DFT results

Within DFT-r2SCAN, GaCoNb (P-62m) is found to have a bulk elastic modulus of 191 GPa.
Within DFT-r2SCAN, Au4PdCa5 (P4/mmm) is found to have an average net Bader charge per Ca atom of 1.38 e, an average net Bader charge per Pd atom of -1.37 e and an average net Bader charge per Au atom of -1.38 e.
Cu3NiMg4 (P4/mmm) was studied in DFT-r2SCAN, where its hyperbolic window width equals 0.00 eV and its average imaginary part of the interband relative permittivity (800–2500 nm) equals 21.
Within r²SCAN+rVV10, NbCs2AtBr5 (Fmm2) is found to have a mean Bader basin volume V_Bader of Cs of 37.9 Å3, a mean Bader basin volume V_Bader of Nb of 13.8 Å3, a mean Bader basin volume V_Bader of At of 47.3 Å3 and a mean Bader basin volume V_Bader of Br of 38.1 Å3.
Within DFT-HSE06, NpLa2Rb2S6 (C2/m) is found to have a calculated energy gap of 2.81 eV.
In4BaI6 (Cm) was studied in r²SCAN+rVV10, where its occupied I 5p band centre relative to the VBM equals -2.49 eV.
Within DFT-HSE06, Mn4AgO8 (C2/m) is found to have a calculated energy gap of 0.00 eV.
Within r²SCAN+U, Mn2K3O8 (R-3m) is found to have a volume-normalized absorption cross section of a small nanosphere in water (400–700 nm) of 7.3 μm²/μm³ and a volume-normalized absorption cross section of a small nanosphere in water (700–1350 nm) of 0.02 μm²/μm³.
Ag2SrGeSe2S2 (C2) was studied in DFT-r2SCAN, where its G-modulus equals 16.0 GPa, its tensile modulus equals 42.7 GPa, its Poisson's ratio equals 0.34, its mass density equals 5.13 g/cm^3, its incompressibility K equals 40.4 GPa and its universal elastic anisotropy (AU) equals 0.70.
Within DFT-r2SCAN, ordered LaGa0.5Al1.5 (Pmm2) is found to have a Vzz at the Ga nucleus of 0.88 ×10²¹ V/m², a Ga quadrupolar asymmetry parameter ηQ of 0.09, a Ga quadrupolar coupling constant CQ (absolute value) of 3.64 MHz and a highest NQR transition frequency for Ga of 1.83 MHz.
face-centered cubic Li was studied in DFT-r2SCAN, where its absorptive part of the interband relative permittivity at 3 eV equals 0.68 and its absorptive part of the interband relative permittivity at 5 eV equals 0.71.
Within DFT-r2SCAN, Pt4CeB (P6/mmm) is found to have a shortest Pt–B distance of 2.20 angstrom, a minimum Pt–Pt interatomic distance of 2.73 angstrom and a shortest Ce–Pt distance of 3.13 angstrom.